DFT results

vdW-DF-cx predicts that hexagonal InS in P6₃/mmc, hexagonal has a softest optical mode frequency at q = 0 (negative if unstable) of 27.69 cm⁻¹.
LDA predicts that monoclinic ordered Hg₀.₃₇₅Zn₀.₆₂₅Se in Pm, monoclinic has a computed E_gap of 0.00 eV.
PET-OMat-S (machine-learned potential) gives trigonal ordered W₀.₂₅Mo₀.₇₅N in P3̄m1, trigonal a formation energy of -0.46 eV atom⁻¹.
r2SCAN predicts that orthorhombic PdAu in Imma, orthorhombic has a formation energy of -0.09 eV atom⁻¹.
r2SCAN gives tetragonal NaNiCrF₆ in P4₂nm, tetragonal a magnetization M of 0.56 μB per atom.
LDA predicts that Zr2S3Se in P3m1 has a computed E_gap of 0.38 eV.
vdW-DF2 predicts that AgAu2 in Cmcm has a density of electronic states g(E) within roughly 0.2 eV on either side of the Fermi level of 0.274 states/eV per atom.
LAK predicts that tetragonal CoCuMo₂ in P4/mmm, tetragonal (in the unit cell of CoCuAl₂) has a magnetization M of 0.63 μB per atom.
PBE+D3(BJ) gives PbBi6Te10 in R-3m (-0.75% biaxial strain in the (0001) plane) an E(ε) − E(0) of 0.887 meV atom⁻¹ and an avg. in-plane stress (+ = tension) of -0.503 GPa.
MACE-MPA-0 (machine-learned potential) gives trigonal MnTiAsP in P3m1, trigonal a softest optical mode frequency at q = 0 (negative if unstable) of 177.2 cm⁻¹.
HSE06 predicts that a sheet of CaCdCl₄ (+3% in-plane uniaxial strain perpendicular to the shortest lattice vector, other dimensions fixed) has a computed E_gap of 5.41 eV.
PBEsol gives HfTiO4 in C2/m (+4.5% biaxial strain in the (001) plane, other dimensions held) an electron effective mass of 2.76 m0.